## α-NaFeO2-type SrHfN<sub>2</sub> (space group R-3m, No. 166)
DFT-r2SCAN results
energy above hull: 17 meV/atom
cohesive energy: 6.03 eV/atom
density: 8.56 g/cm³
formation energy with spin-orbit coupling: -1.596 eV/atom